Relaxed structures from a DFT study of interstitial N at the 90° Shockley partial in C (Fd-3m)

They can include metastable forms and reference structures, such as a clean host or a free molecule. Learned potentials proposed many of the starting structures, and made any amorphous part.

The defect in the dipole's cell (C576N, charge -1), relaxed in r2SCAN:
577
Lattice="12.3639 -12.4029 0.0097 13.8274 12.4029 -0.0127 0 0 10.0687" pbc="T T T"
C 12.922 -10.569 0.019
C 14.334 -10.037 0.019
C 9.906 -8.524 0.02
C 14.275 -8.494 0.014
C 11.359 -7.993 0.017
C 15.698 -7.964 0.009
C 6.918 -6.466 0.018
C 11.338 -6.44 0.013
C 15.684 -6.441 0.006
C 8.393 -5.928 0.009
C 12.798 -5.925 0.011
C 12.82 -4.379 0.01
C 18.571 -3.957 0.002
C 14.286 -3.872 0.007
C 5.401 -3.848 0.008
C 9.897 -3.843 0.009
C 9.961 -2.288 0.01
C 14.358 -2.329 0.007
C 2.36 -1.814 0.018
C 11.479 -1.79 0.009
C 15.831 -1.831 0.002
C 2.196 -0.246 0.035
C 11.631 -0.244 0.019
C 0.709 0.265 0.018
C 4.981 0.317 0.048
C 13.117 0.26 0.008
C 17.691 1.729 -0.003
C 13.255 1.806 0.009
C 22.351 1.757 0.022
C 4.834 1.892 0.007
C 8.999 1.929 0.017
C 14.746 2.312 0.008
C 23.798 2.328 0.013
C 10.432 2.377 0.006
C 19.266 3.802 0.023
C 10.487 3.901 0.002
C 14.817 3.858 0.007
C 20.754 4.344 0.016
C 11.934 4.395 0.002
C 16.303 4.364 0.009
C 11.955 5.927 0
C 16.319 5.922 0.006
C 9.079 6.438 0
C 13.4 6.441 0
C 17.788 6.444 0.008
C 9.073 7.949 0.001
C 13.382 7.983 -0.003
C 17.767 8.01 0.002
C 14.821 8.506 -0.001
C 14.756 10.053 -0.001
C 19.251 2.196 0.051
C 8.777 0.447 0.174
C 7.274 0.458 0.843
N 20.655 -0.121 0.975
C 6.947 1.944 1.138
C 7.662 -3.813 1.238
C 7.675 -2.233 1.206
C 21.982 -0.402 1.221
C 8.328 2.475 1.247
C 5.482 4.458 1.229
C 12.589 10.035 1.249
C 10.747 -10.585 1.275
C 12.174 -10.05 1.276
C 12.107 -8.504 1.274
C 16.425 -8.47 1.261
C 9.147 -8.02 1.279
C 13.543 -7.981 1.272
C 9.13 -6.447 1.272
C 13.525 -6.439 1.269
C 17.841 -6.44 1.25
C 19.285 -5.954 1.258
C 6.179 -5.937 1.276
C 10.603 -5.924 1.272
C 14.97 -5.925 1.265
C 19.287 -4.454 1.263
C 10.619 -4.364 1.27
C 14.993 -4.39 1.265
C 6.17 -4.347 1.264
C 12.104 -3.859 1.269
C 16.445 -3.895 1.26
C 20.713 -3.941 1.282
C 16.513 -2.354 1.26
C 20.698 -2.418 1.283
C 3.13 -2.32 1.277
C 12.173 -2.313 1.27
C 17.976 -1.887 1.258
C 22.119 -1.935 1.258
C 4.59 -1.761 1.285
C 13.663 -1.807 1.266
C 9.265 -1.74 1.252
C 13.795 -0.262 1.265
C 18.145 -0.321 1.262
C 4.437 -0.199 1.345
C 9.517 -0.19 1.313
C 15.286 0.241 1.254
C 24.745 0.247 1.253
C 2.893 0.293 1.306
C 10.974 0.282 1.285
C 11.103 1.831 1.269
C 15.445 1.785 1.265
C 2.713 1.855 1.27
C 21.52 2.241 1.302
C 12.567 2.329 1.267
C 16.974 2.278 1.269
C 4.101 2.403 1.26
C 17.029 3.837 1.269
C 21.495 3.828 1.279
C 12.637 3.871 1.263
C 8.347 3.96 1.254
C 18.525 4.344 1.283
C 9.785 4.427 1.258
C 14.103 4.38 1.263
C 9.799 5.938 1.258
C 14.125 5.925 1.261
C 18.531 5.926 1.269
C 11.236 6.441 1.256
C 15.586 6.442 1.262
C 11.222 7.968 1.253
C 15.565 7.995 1.26
C 12.647 8.494 1.254
C 17.02 8.529 1.261
C 14.002 10.568 1.254
C 13.857 12.139 1.256
C 19.86 1.78 1.414
C 19.585 0.282 1.719
C 7.372 -0.158 2.318
C 6.206 2.47 2.434
C 12.927 -10.567 2.534
C 14.337 -10.034 2.536
C 9.909 -8.522 2.535
C 14.277 -8.493 2.53
C 11.362 -7.992 2.532
C 15.701 -7.967 2.524
C 6.919 -6.457 2.537
C 11.34 -6.44 2.53
C 15.687 -6.441 2.522
C 8.392 -5.919 2.527
C 12.799 -5.925 2.528
C 17.124 -5.937 2.514
C 12.82 -4.38 2.526
C 17.139 -4.425 2.518
C 8.396 -4.337 2.516
C 18.578 -3.957 2.519
C 14.285 -3.873 2.523
C 5.433 -3.817 2.527
C 9.892 -3.835 2.529
C 18.596 -2.468 2.531
C 22.824 -2.411 2.519
C 9.945 -2.277 2.533
C 14.356 -2.33 2.522
C 5.391 -2.219 2.518
C 2.352 -1.816 2.53
C 11.472 -1.786 2.534
C 15.821 -1.833 2.517
C 7.021 -1.698 2.453
C 15.945 -0.283 2.511
C 24.069 -0.285 2.507
C 2.191 -0.245 2.54
C 11.622 -0.243 2.549
C 17.405 0.186 2.497
C 22.574 0.209 2.49
C 0.715 0.265 2.525
C 13.116 0.261 2.535
C 13.256 1.807 2.527
C 22.349 1.774 2.523
C 4.809 1.942 2.526
C 8.967 1.878 2.516
C 14.745 2.314 2.524
C 23.803 2.33 2.52
C 10.417 2.354 2.523
C 10.478 3.891 2.518
C 14.817 3.861 2.523
C 6.203 3.966 2.47
C 11.93 4.389 2.519
C 16.302 4.369 2.526
C 20.754 4.363 2.541
C 7.633 4.455 2.504
C 11.953 5.923 2.516
C 16.32 5.928 2.522
C 7.639 5.955 2.511
C 9.079 6.444 2.516
C 13.399 6.439 2.517
C 17.794 6.454 2.526
C 9.073 7.955 2.521
C 13.381 7.981 2.514
C 17.777 8.028 2.519
C 10.5 8.468 2.516
C 14.819 8.505 2.516
C 14.754 10.051 2.513
C 11.853 10.546 2.508
C 19.964 -1.913 2.627
C 8.824 0.318 2.554
C 17.646 1.754 2.558
C 19.223 2.31 2.627
C 19.249 3.853 2.581
C 5.031 0.445 2.699
C 19.594 -0.409 3.065
C 6.522 0.454 3.377
C 18.122 -0.44 3.659
C 21.966 -0.316 3.748
C 6.85 1.933 3.67
C 5.485 4.455 3.749
C 10.749 -10.586 3.791
C 12.175 -10.051 3.793
C 12.107 -8.504 3.791
C 16.424 -8.464 3.787
C 9.16 -8.004 3.795
C 13.543 -7.982 3.789
C 9.137 -6.44 3.788
C 13.524 -6.441 3.786
C 17.844 -6.438 3.77
C 6.177 -5.933 3.795
C 10.606 -5.92 3.788
C 14.968 -5.928 3.782
C 19.286 -5.948 3.779
C 10.622 -4.364 3.786
C 14.989 -4.397 3.782
C 19.293 -4.444 3.784
C 6.169 -4.348 3.785
C 20.726 -3.953 3.796
C 12.105 -3.859 3.785
C 16.435 -3.904 3.778
C 7.658 -3.813 3.774
C 16.487 -2.379 3.78
C 20.717 -2.444 3.822
C 3.12 -2.329 3.784
C 12.176 -2.314 3.786
C 7.667 -2.229 3.755
C 17.916 -1.932 3.77
C 22.096 -1.893 3.77
C 4.558 -1.762 3.781
C 13.665 -1.807 3.782
C 9.226 -1.74 3.812
C 13.8 -0.261 3.786
C 4.289 -0.191 3.842
C 15.284 0.243 3.776
C 24.757 0.246 3.766
C 2.844 0.287 3.808
C 10.925 0.288 3.82
C 11.093 1.831 3.788
C 15.436 1.791 3.788
C 2.709 1.86 3.788
C 12.564 2.327 3.783
C 16.951 2.294 3.792
C 21.591 2.303 3.811
C 4.101 2.419 3.787
C 8.292 2.394 3.757
C 8.33 3.922 3.763
C 12.636 3.871 3.779
C 17.02 3.851 3.792
C 21.527 3.858 3.794
C 9.776 4.408 3.772
C 14.102 4.379 3.78
C 18.516 4.375 3.81
C 9.794 5.927 3.772
C 14.125 5.924 3.777
C 18.525 5.94 3.795
C 11.236 6.432 3.772
C 15.584 6.441 3.78
C 11.225 7.956 3.769
C 15.564 7.993 3.775
C 12.65 8.49 3.77
C 17.016 8.525 3.776
C 12.595 10.033 3.767
C 14.008 10.567 3.771
C 13.87 12.139 3.768
C 9.371 -0.194 3.859
C 20.132 1.754 3.888
C 20.512 0.192 4.024
C 6.429 -0.177 4.832
C 14.278 -8.492 5.048
C 15.701 -7.96 5.043
C 11.34 -6.439 5.048
C 15.689 -6.434 5.04
C 8.394 -5.925 5.045
C 12.798 -5.924 5.046
C 17.13 -5.929 5.032
C 12.819 -4.379 5.044
C 17.147 -4.41 5.036
C 8.401 -4.347 5.033
C 14.285 -3.872 5.041
C 18.594 -3.927 5.042
C 5.401 -3.846 5.043
C 9.897 -3.842 5.043
C 22.83 -2.423 5.024
C 5.343 -2.291 5.032
C 9.961 -2.287 5.045
C 14.353 -2.329 5.041
C 11.479 -1.789 5.044
C 15.822 -1.833 5.034
C 6.797 -1.723 4.965
C 15.982 -0.287 5.012
C 24.098 -0.289 5.018
C 17.518 0.192 4.979
C 22.651 0.187 4.99
C 13.116 0.26 5.042
C 17.685 1.743 5.023
C 13.254 1.806 5.044
C 4.834 1.892 5.042
C 14.742 2.314 5.043
C 23.813 2.33 5.047
C 6.208 2.45 4.966
C 10.432 2.376 5.04
C 10.487 3.9 5.035
C 14.815 3.86 5.042
C 6.198 3.955 4.998
C 7.632 4.443 5.018
C 11.934 4.394 5.036
C 16.299 4.368 5.046
C 7.639 5.945 5.023
C 11.956 5.925 5.033
C 16.317 5.925 5.043
C 9.082 6.432 5.03
C 13.401 6.44 5.034
C 17.786 6.452 5.047
C 9.078 7.94 5.036
C 13.384 7.981 5.031
C 17.766 8.014 5.039
C 10.504 8.459 5.021
C 14.822 8.506 5.034
C 14.759 10.052 5.033
C 11.86 10.54 5.021
C 12.927 -10.568 5.054
C 14.338 -10.036 5.054
C 9.912 -8.522 5.054
C 11.363 -7.991 5.051
C 6.919 -6.459 5.055
C 18.631 -2.398 5.051
C 20.081 -1.938 5.118
C 2.362 -1.814 5.052
C 2.2 -0.246 5.07
C 11.63 -0.244 5.054
C 0.717 0.265 5.054
C 4.981 0.317 5.082
C 22.376 1.763 5.053
C 8.999 1.928 5.051
C 19.258 2.244 5.082
C 19.262 3.827 5.062
C 20.756 4.356 5.052
C 8.777 0.446 5.209
C 20.421 -0.45 5.409
C 7.274 0.457 5.878
C 21.912 -0.452 6.129
C 7.675 -2.233 6.241
C 6.947 1.943 6.172
C 10.755 -10.587 6.309
C 12.178 -10.051 6.311
C 12.108 -8.504 6.309
C 16.425 -8.47 6.295
C 9.148 -8.027 6.312
C 13.544 -7.981 6.306
C 9.129 -6.45 6.306
C 13.525 -6.439 6.303
C 17.841 -6.441 6.284
C 19.284 -5.96 6.29
C 6.179 -5.937 6.312
C 10.602 -5.926 6.307
C 14.97 -5.925 6.299
C 19.291 -4.461 6.296
C 10.618 -4.365 6.305
C 14.992 -4.39 6.298
C 6.17 -4.346 6.3
C 20.728 -3.985 6.316
C 12.103 -3.86 6.304
C 16.443 -3.893 6.294
C 7.662 -3.813 6.273
C 20.727 -2.498 6.341
C 16.503 -2.355 6.292
C 3.13 -2.32 6.313
C 12.172 -2.313 6.305
C 22.123 -1.952 6.282
C 17.952 -1.88 6.294
C 4.59 -1.76 6.321
C 13.662 -1.807 6.3
C 9.265 -1.74 6.287
C 13.798 -0.262 6.297
C 18.087 -0.32 6.262
C 9.517 -0.19 6.348
C 15.294 0.241 6.285
C 24.753 0.244 6.284
C 2.894 0.293 6.341
C 10.975 0.282 6.32
C 11.103 1.831 6.304
C 15.447 1.784 6.297
C 2.714 1.855 6.305
C 21.541 2.214 6.313
C 12.567 2.329 6.303
C 16.977 2.276 6.302
C 4.101 2.403 6.294
C 8.328 2.474 6.281
C 17.03 3.836 6.303
C 21.494 3.816 6.306
C 12.637 3.871 6.298
C 8.348 3.957 6.287
C 18.527 4.344 6.318
C 9.787 4.421 6.29
C 14.103 4.379 6.299
C 5.481 4.457 6.262
C 9.802 5.929 6.29
C 14.125 5.925 6.296
C 18.531 5.928 6.307
C 11.239 6.437 6.29
C 15.585 6.442 6.298
C 11.227 7.962 6.287
C 15.566 7.995 6.296
C 12.651 8.491 6.288
C 17.02 8.53 6.297
C 12.594 10.031 6.283
C 14.005 10.566 6.289
C 13.861 12.138 6.29
C 4.438 -0.199 6.38
C 19.553 0.15 6.42
C 19.901 1.697 6.364
C 7.372 -0.159 7.353
C 17.122 -5.94 7.547
C 18.573 -3.964 7.547
C 18.596 -2.473 7.55
C 7.021 -1.698 7.488
C 15.953 -0.283 7.547
C 24.053 -0.293 7.513
C 17.424 0.182 7.534
C 22.538 0.19 7.482
C 22.349 1.754 7.544
C 6.206 2.469 7.469
C 6.202 3.963 7.503
C 7.633 4.45 7.537
C 7.639 5.947 7.544
C 9.086 6.424 7.548
C 13.382 7.98 7.549
C 10.503 8.46 7.546
C 14.754 10.051 7.549
C 11.854 10.543 7.537
C 12.926 -10.568 7.57
C 14.337 -10.035 7.571
C 9.906 -8.529 7.568
C 14.276 -8.494 7.564
C 11.36 -7.995 7.566
C 15.7 -7.969 7.559
C 6.918 -6.466 7.569
C 11.338 -6.442 7.564
C 15.686 -6.443 7.556
C 8.391 -5.925 7.561
C 12.798 -5.926 7.562
C 12.819 -4.38 7.561
C 17.136 -4.429 7.55
C 8.396 -4.34 7.55
C 14.284 -3.873 7.557
C 5.433 -3.818 7.563
C 9.891 -3.836 7.564
C 22.829 -2.413 7.55
C 9.944 -2.278 7.568
C 14.355 -2.33 7.556
C 5.391 -2.22 7.553
C 19.996 -1.972 7.593
C 2.352 -1.816 7.565
C 11.472 -1.786 7.569
C 15.819 -1.833 7.552
C 2.191 -0.246 7.576
C 11.624 -0.243 7.584
C 0.713 0.264 7.56
C 8.824 0.317 7.589
C 13.121 0.261 7.57
C 17.661 1.732 7.581
C 13.259 1.806 7.561
C 4.809 1.941 7.561
C 8.967 1.878 7.551
C 19.252 2.227 7.618
C 14.75 2.311 7.559
C 23.801 2.32 7.55
C 10.417 2.353 7.558
C 19.261 3.81 7.59
C 10.479 3.889 7.553
C 14.819 3.858 7.558
C 20.754 4.343 7.569
C 11.931 4.388 7.554
C 16.305 4.363 7.561
C 11.953 5.922 7.551
C 16.321 5.925 7.557
C 13.399 6.438 7.552
C 17.796 6.45 7.561
C 9.083 7.92 7.551
C 17.778 8.027 7.555
C 14.819 8.504 7.551
C 19.775 -0.488 7.724
C 5.03 0.445 7.734
C 6.521 0.453 8.411
C 18.126 -0.442 8.723
C 6.85 1.932 8.704
C 10.739 -10.59 8.824
C 12.169 -10.054 8.827
C 12.104 -8.507 8.826
C 16.422 -8.466 8.822
C 9.155 -8.014 8.828
C 13.541 -7.984 8.823
C 9.134 -6.446 8.822
C 13.522 -6.442 8.82
C 17.841 -6.444 8.803
C 19.283 -5.958 8.809
C 6.178 -5.942 8.827
C 10.604 -5.923 8.822
C 14.966 -5.93 8.816
C 19.287 -4.461 8.81
C 6.169 -4.351 8.819
C 10.621 -4.366 8.82
C 14.987 -4.398 8.815
C 20.73 -3.986 8.807
C 12.105 -3.86 8.82
C 16.433 -3.906 8.811
C 7.658 -3.815 8.808
C 20.716 -2.504 8.807
C 16.491 -2.378 8.809
C 3.12 -2.33 8.818
C 12.177 -2.314 8.821
C 7.667 -2.23 8.789
C 17.929 -1.929 8.798
C 22.087 -1.905 8.795
C 4.558 -1.762 8.816
C 13.668 -1.807 8.818
C 9.226 -1.741 8.846
C 13.806 -0.262 8.822
C 21.954 -0.331 8.758
C 20.497 0.131 8.776
C 15.295 0.242 8.816
C 24.736 0.245 8.793
C 2.842 0.287 8.843
C 11.094 1.831 8.823
C 15.445 1.786 8.821
C 2.708 1.858 8.823
C 12.566 2.327 8.818
C 16.965 2.28 8.824
C 21.576 2.276 8.83
C 4.1 2.418 8.821
C 8.292 2.393 8.792
C 17.027 3.837 8.823
C 21.52 3.838 8.824
C 8.33 3.922 8.798
C 12.637 3.87 8.814
C 18.525 4.343 8.834
C 9.776 4.406 8.809
C 14.104 4.378 8.815
C 5.483 4.452 8.783
C 9.795 5.924 8.809
C 14.125 5.923 8.812
C 18.531 5.924 8.823
C 11.236 6.432 8.808
C 15.585 6.439 8.814
C 11.223 7.959 8.804
C 15.564 7.992 8.81
C 12.648 8.491 8.805
C 17.016 8.524 8.811
C 12.592 10.035 8.801
C 14.005 10.568 8.805
C 13.86 12.138 8.799
C 4.288 -0.192 8.877
C 9.371 -0.195 8.893
C 10.926 0.288 8.854
C 20.123 1.692 8.856
C 20.031 -0.562 9.924
C 6.429 -0.178 9.866
C 20.015 -2.01 10.03
C 6.797 -1.724 9.999
C 17.537 0.187 10.033
C 22.628 0.195 10.038
C 6.208 2.45 10.001
C 6.198 3.955 10.033
C 17.121 -5.939 10.065
C 17.136 -4.429 10.068
C 8.4 -4.349 10.066
C 18.604 -2.463 10.061
C 22.82 -2.414 10.06
C 5.343 -2.292 10.065
C 15.987 -0.286 10.065
C 24.082 -0.286 10.051
C 7.631 4.444 10.053
C 7.637 5.947 10.058
C 10.498 8.466 10.057
C 11.852 10.544 10.054
